C on O's site near the interface of amorphous HfO2 on amorphous InGa3Zn2O8, 0.1 Å into the amorphous HfO2 from interface 1; TASK (remark: one site in one model; a metastable level in HSE06; includes a wider rearrangement of the stack; its depth differs with its charge; the same calculation in HSE06 missed its lab check); defect level (+3/+2) above E_V of a-InGa3Zn2O8 1.73 eV
In_Al near the a-Al2O3/a-InGa3Zn2O8 interface, layer: amorphous Al2O3, distance from interface 2: 2.3 Å, bonded atoms: 4 O; HISS (remark: one site in one model; involves a charge at which the stack's own anions bond to each other; the same calculation in HSE06 missed its lab check); defect level (+2/0) above E_V of a-InGa3Zn2O8 1.72 eV